| Compound | Functional | Remark | ΔE_f [CH₄(g)/SiH₄(g)/HF(g)/H₂(g) reference] [eV] |
|---|---|---|---|
| SiF(CH₃)₂/Ru(0001) | rev-vdW-DF2 | this method missed its lab check | -2.00 |